First-principles data

* Ag3 Bi1 S3 (R-3): r2SCAN d_NN(Ag–S) 2.62 Å, d_NN(Bi–S) 2.79 Å
* SrNp4O12 (C2/m): r2SCAN+U d_NN(Np–O) 1.91 Å, d_NN(Sr–O) 2.59 Å
* rubidium tetrathiophosphate (Pnma): r2SCAN+rVV10 d_NN(P–S) 2.05 Å, d_NN(Rb–S) 3.26 Å
* MgCu2Zn4 (I4/mmm): r2SCAN Cu–Cu nearest-neighbor distance 2.45 Å, Zn–Zn nearest-neighbor distance 2.49 Å, d_NN(Mg–Zn) 2.74 Å
* Co1 Ir1 Sr2 (R3m): r2SCAN+rVV10 d_NN(Co–Ir) 2.37 Å, d_NN(Sr–Co) 3.18 Å, d_NN(Sr–Ir) 3.18 Å
* Sr3Pd3Ga8 (C2/m): r2SCAN d_NN(Pd–Ga) 2.57 Å, d_NN(Sr–Ga) 3.07 Å
* ordered Cs1.5Rb0.5TlH3 (P-3m1): r2SCAN+rVV10 d_NN(Tl–H) 2.01 Å, d_NN(Rb–H) 2.73 Å, d_NN(Cs–H) 3.28 Å
* Au3 Ba2 Ge1 (Pmm2): r2SCAN d_NN(Au–Ge) 2.56 Å, Au–Au nearest-neighbor distance 2.84 Å, d_NN(Ba–Au) 3.39 Å, d_NN(Ba–Ge) 3.43 Å
* Ba4 Ni1 (Fdd2): r2SCAN d_NN(Ba–Ni) 3.02 Å
* Ca3 Mg3 Sr2 (Immm): r2SCAN d_NN(Ca–Mg) 3.37 Å, d_NN(Sr–Mg) 3.54 Å
* silver thioarsenate (P-43n): r2SCAN d_NN(As–S) 2.19 Å, d_NN(Ag–S) 2.62 Å
* Li1 O2 Pb1 Rb1 (C2/m): r2SCAN+rVV10 d_NN(Li–O) 1.91 Å, d_NN(Pb–O) 2.14 Å, d_NN(Rb–O) 2.81 Å
* O10 Si3 Sr1 Y2 (P2_1/m): r2SCAN d_NN(Si–O) 1.61 Å, d_NN(Y–O) 2.21 Å, d_NN(Sr–O) 2.51 Å
* As2 Mn1 V1 (P-3m1): r2SCAN d_NN(Mn–As) 2.55 Å, d_NN(V–As) 2.56 Å
* Ag1 Fe1 Pd6 (P4/mmm): r2SCAN d_NN(Fe–Pd) 2.70 Å, Pd–Pd nearest-neighbor distance 2.70 Å, d_NN(Pd–Ag) 2.77 Å
* Br8 Ge1 In6 (R-3): r2SCAN+rVV10 d_NN(Ge–Br) 2.79 Å, d_NN(In–Br) 3.02 Å
* Rh2 Sc1 Sn1 (I4/mmm): r2SCAN d_NN(Rh–Sn) 2.78 Å, d_NN(Sc–Rh) 2.78 Å
* Au2 Ba8 Cu1 Rh1 (P2/m): r2SCAN d_NN(Ba–Rh) 3.08 Å, d_NN(Ba–Au) 3.25 Å, d_NN(Ba–Cu) 3.25 Å
* Cd2 Na1 O6 Pu1 (R3): r2SCAN+U d_NN(Pu–O) 2.00 Å, d_NN(Cd–O) 2.22 Å, d_NN(Na–O) 2.28 Å
* Ba1 Ca4 Sr7 (Cm): r2SCAN d_NN(Sr–Ca) 3.82 Å, Sr–Sr nearest-neighbor distance 3.95 Å, d_NN(Ba–Sr) 4.06 Å
* Au1 Sn2 Te1 (R3m): r2SCAN+rVV10 d_NN(Au–Sn) 2.83 Å, d_NN(Sn–Te) 3.11 Å
* Ca3 S2 Te1 (Immm): r2SCAN+rVV10 d_NN(Ca–S) 2.81 Å, d_NN(Ca–Te) 2.98 Å
* Ba4 Ca3 Mg1 (P4/mmm): r2SCAN d_NN(Ba–Mg) 3.76 Å, d_NN(Ba–Ca) 4.20 Å
* Br1 Cl4 Cu1 (C2/c): r2SCAN+rVV10 d_NN(Cu–Cl) 2.31 Å, d_NN(Br–Cl) 2.37 Å